clean (110) surface of tungsten, surface W atom (bonded to H and 10 W, and to 2 C of the adsorbate; 0.1 Å above the adsorbate-free surface's top heavy atom) beside reacted GaEt3 (split into C4H10Ga (on W) and C2H5 (on W)), areal coverage of 0.88 per square nanometer / r²SCAN on r²SCAN+rVV10 geometries (remark: other products may be lower) / W Bader charge (ground state) 0.21 e / net Bader charge of the core-ionized tungsten atom, core-hole charge included -0.36 e